crystal & space group & system & method & remark & result \\
\hline
Ti$_{2}$CN & I4$_{1}$/amd, #141 & vacancy-mediated migration of Na, ordered alloy, substitutional on the Ti site, paired with a Ti vacancy & DFT-r2SCAN & not checked against measurements; activation energies built on it missed their lab check & activation energy for migration in three dimensions 4.12 eV; energy of the highest solute–vacancy exchange transition state above the lowest-energy solute–vacancy pair 3.16 eV \\
diffusion of the pair of substitutional C and a vacancy on Si sites along the (112)[1-10] symmetric tilt grain boundary in C11b WSi2 & - & - & DFT-PBEsol & not checked against measurements & E$_{m}$ along [1$\bar{1}$0] 3.81 eV; E$_{m}$ along [11$\bar{1}$] 2.71 eV; minimum migration barrier over directions, relative to the bulk value 0.79 eV; migration barrier in the easiest direction minus the bulk's, plus the segregation energy -2.90 eV \\
Ta5N6 & P63/mcm & Bi migration by the interstitial mechanism & optB86b-vdW on r2SCAN geometries & not checked against measurements; a lower path may be missing; may be a little too low, as the path may rely on the cell's periodic images & migration barrier within the (001) plane 3.28 eV; upper limit on the migration energy for diffusion in all three dimensions 6.93 eV; highest saddle-point energy along the Bi diffusion path relative to bulk Bi 10.83 eV; activation energy for migration as a true interstitial, with no stop on a host atom's site 13.28 eV \\
diffusion of the F interstitial or interstitialcy along the (11-22) twin boundary in WC-type TaN & - & - & DFT-PBEsol & not checked against measurements & E$_{m}$ along [1$\bar{1}$00] 3.56 eV; E$_{m}$ along [11$\bar{2}$$\bar{3}$] 0.32 eV; minimum migration barrier over directions, relative to the bulk value -2.95 eV; migration barrier in the easiest direction minus the bulk's, plus the segregation energy -7.62 eV \\
Ni$_{3}$Si & Pm$\bar{3}$m, #221 & vacancy-mediated migration of Fe, substituting for Ni, as a complex with a vacant Ni site & PBEsol on r2SCAN geometries & not checked against measurements; an upper bound; activation energies built on it missed their lab check & activation energy for migration in three dimensions 1.11 eV; energy of the highest solute–vacancy exchange transition state above the lowest-energy solute–vacancy pair 0.85 eV \\
c-BN & - & diffusion of B-site Fe via B vacancies, path: the lowest for long-range travel, charge -3 & DFT-HSE06 & not checked against measurements & diffusion energy barrier 4.56 eV; migration volume ΔV$_{m}$ = ∂E$_{m}$/∂P 1.7 Å3; biaxial strain sensitivity of the activation energy for migration, (001) plane, tension positive, signed minimum over orientations -192 meV/%; strain derivative of the migration barrier for biaxial strain in the (001) plane (tensile positive), maximum over orientations 153 meV/%; smallest signed change in migration barrier per unit tensile strain over all orientations, uniaxial stress along [110] -204 meV/%; maximum strain derivative of the migration barrier over orientations, uniaxial stress along [110] (tensile strain positive) 102 meV/% \\
ScAl & Pm$\bar{3}$m, #221 & vacancy-mediated migration of Ir, substituting for Al, as a complex with a vacant Al site & DFT-r2SCAN & not checked against measurements; the whole cell distorts, so it may depend on the cell's size; an upper bound; activation energies built on it missed their lab check & activation energy for migration in three dimensions 2.91 eV; energy of the highest solute–vacancy exchange transition state above the lowest-energy solute–vacancy pair 2.69 eV \\
Nb$_{4}$N$_{3}$ & I4/mmm, #139 & Mn$_{i}$ diffusion & DFT-r2SCAN & not checked against measurements; a lower path may be missing & activation energy for migration in three dimensions 2.28 eV; highest saddle-point energy along the Mn diffusion path relative to bulk Mn 6.72 eV \\
NbSi$_{2}$ & P6$_{2}$22, #180 & vacancy-mediated migration of W, substituting for Nb, as a complex with a vacant Nb site & optB86b-vdW on r2SCAN geometries & not checked against measurements; activation energies built on it missed their lab check & activation energy for migration in three dimensions 5.19 eV; energy of the highest solute–vacancy exchange transition state above the lowest-energy solute–vacancy pair 5.19 eV \\
MoN & Pnma, #62 & Au$_{i}$ diffusion, b < c < a & DFT-r2SCAN & not checked against measurements; the perfect host can distort, which makes this less sure & E$_{m}$ along [010] 3.22 eV; upper bound on E$_{m}$ for in-plane migration in (100) 3.55 eV; upper limit on the migration energy for diffusion in all three dimensions 3.86 eV; highest saddle-point energy along the Au diffusion path relative to bulk Au 12.77 eV; energy of the true interstitial relative to the lowest-energy configuration, in which it occupies a host site 2.13 eV; activation energy for migration as a true interstitial, with no stop on a host atom's site 1.63 eV \\
IrSi & Pnma, #62 & vacancy-mediated migration of Cu, at a Si lattice site with a paired Si vacancy, cell axes ordered b < a < c & DFT-r2SCAN & not checked against measurements; activation energies built on it missed their lab check & E$_{m}$ along [010] 0.72 eV; upper limit on the migration energy for diffusion in all three dimensions 1.63 eV; energy of the highest solute–vacancy exchange transition state above the lowest-energy solute–vacancy pair 0.40 eV \\
NbN & P$\bar{6}$m2, #187 & vacancy-mediated migration of Mn, substituting for Nb, as a complex with a vacant Nb site & optB86b-vdW on r2SCAN geometries & not checked against measurements; activation energies built on it missed their lab check & migration barrier within the (001) plane 2.62 eV; upper limit on the migration energy for diffusion in all three dimensions 3.27 eV; energy of the highest solute–vacancy exchange transition state above the lowest-energy solute–vacancy pair 1.60 eV \\